First-principles data

## SrIrCuZn in R3m, (11-20) surface, 6.4 Å film
r2SCAN+SOC results
work function: 3.53 eV

## (110) CaY<sub>2</sub>Ru surface in P4/mmm, d<sub>slab</sub> = 12.0 Å
DFT (LDA) results
work function: 3.28 eV

## (010) Sr<sub>2</sub>Au<sub>3</sub>Ag surface in Cm, d<sub>slab</sub> = 4.7 Å
DFT-r2SCAN results
work function: 3.89 eV

## (11-20) Nb<sub>3</sub>WC<sub>4</sub> surface in R-3m, d<sub>slab</sub> = 6.3 Å
HSE12 results
work function: 4.07 eV

## YTi2Co3 in P4/mmm, (110) surface, 4.2 Å film
DFT-r2SCAN results
work function: 3.52 eV

## (001) Co<sub>4</sub>CuSe<sub>8</sub> surface in F-43m, d<sub>slab</sub> = 4.9 Å
DFT-HSE06 results
work function: 5.31 eV

## (10-10) Mg<sub>3</sub>Sc<sub>3</sub>Pd<sub>2</sub>Au surface in P-62m, d<sub>slab</sub> = 18.7 Å
DFT-r2SCAN results
work function: 3.42 eV

## (110) Ir<sub>2</sub>Ni<sub>5</sub>Ga surface in Fmmm, d<sub>slab</sub> = 4.2 Å
HSE12s results
remark: doubtful
work function: 4.54 eV

## (010) NbSn surface in Cmcm, d<sub>slab</sub> = 10.2 Å
DFT-PBEsol results
work function: 4.50 eV

## (010) CuSbTe surface in Pnma, d<sub>slab</sub> = 8.6 Å
DFT (LDA) results
work function: 4.89 eV

## (100) Ti<sub>2</sub>IrGe<sub>2</sub> surface in P4/mnc, d<sub>slab</sub> = 6.4 Å
SOGGA results
work function: 3.83 eV

## Y2Hf2N3 in C2/m, (001) surface, 10.9 Å film
EV93 results
work function: 3.29 eV

## (10-10) V<sub>3</sub>W<sub>3</sub>Ge<sub>2</sub> surface in R32, d<sub>slab</sub> = 3.9 Å
DFT-HSE06 results
work function: 4.30 eV

## HfAuZn4 in P6/mmm, (11-20) surface, 8.6 Å film
HISS results
work function: 4.30 eV

## Cu<sub>2</sub>P, film with its surfaces parallel to the (111) planes, t ≈ 12 Å, outermost Cu atoms replaced with Ir
HISS+SOC results
work function: 5.33 eV

## Y4CSn2 in I4/mmm, (100) surface, 9.5 Å film
DFT-r2SCAN results
work function: 3.20 eV

## WSe<sub>2</sub>, Sc<sub>W</sub> defect in a sheet, 25% Sc doping
MS2 results
work function: 5.48 eV

## (110) Ti<sub>4</sub>CuGa<sub>5</sub> surface in P4/m, d<sub>slab</sub> = 17.5 Å
r2SCAN+SOC results
work function: 3.60 eV

## (110) FeIrCo<sub>4</sub> surface in Pmmm, d<sub>slab</sub> = 8.2 Å
OFR2 results
remark: not the ground state
work function: 5.14 eV

## (101) PdAg<sub>4</sub>Zn<sub>5</sub> surface in P4/mmm, d<sub>slab</sub> = 9.1 Å
DFT (LDA) results
work function: 3.88 eV

## (110) CoNi<sub>2</sub>Sn<sub>4</sub> surface in C2/m, d<sub>slab</sub> = 3.8 Å
DFT-r2SCAN results
work function: 4.53 eV

## Ba<sub>2</sub>AuP, film with its surfaces parallel to the (110) planes, around 8 Å in thickness, indices relative to the ordered structure's axes, outermost P exchanged for Sb
DFT (LDA) results
remark: doubtful
work function: 3.35 eV

## (110) TaRh<sub>2</sub>Ga surface in P4/mmm, d<sub>slab</sub> = 4.1 Å
DFT-HSE06 results
remark: doubtful
work function: 4.39 eV

## (010) MgCoGa<sub>2</sub> surface in P2<sub>1</sub>/c, d<sub>slab</sub> = 7.1 Å
DFT-r2SCAN results
work function: 4.53 eV

## (110) La<sub>4</sub>YCu<sub>5</sub> surface in P4/mmm, d<sub>slab</sub> = 7.5 Å
BLYP results
remark: doubtful: the cells may differ in a second way, such as a distortion that only some of them made, so their differences needn't come from the stated change
work function: 1.91 eV

## (10-10) Mn<sub>3</sub>Sn surface in P6<sub>3</sub>/mmc, d<sub>slab</sub> = 9.3 Å
DFT-r2SCAN results
remark: doubtful
work function: 4.25 eV

## (100) SrVCoP<sub>2</sub> surface in I-4m2, d<sub>slab</sub> = 7.6 Å
WC results
work function: 3.42 eV

## (101) La<sub>2</sub>Rh<sub>2</sub>Pd surface in P4/mbm, d<sub>slab</sub> = 12.0 Å
DFT-HSE06 results
work function: 2.67 eV

## (001) CaPtGa<sub>2</sub> surface in Cmcm, d<sub>slab</sub> = 10.4 Å
DFT-PBEsol results
work function: 4.12 eV

## (100) TiPtAu surface in P4/nmm, d<sub>slab</sub> = 10.1 Å
DFT-PBEsol results
work function: 4.38 eV

## Au4Cu in I4/mmm, (101) surface, 11.3 Å film
rev-vdW-DF2 results
work function: 5.25 eV

## (10-11) LaMn<sub>6</sub>Sn<sub>4</sub>Ge<sub>2</sub> surface in P6/mmm, d<sub>slab</sub> = 8.1 Å
DFT-PBEsol results
work function: 4.43 eV